Computed values

The ligand transfer F* + BCl3 → Cl* + BFCl2, which hands Cl to a top Sn atom (originally bonded to 6 F) on (001)-oriented SnF4 surface (1.65 nm² supercell) was studied in r2SCAN+rVV10, where its length of the newly formed Cl-Sn bond in the product equals 2.27 Å.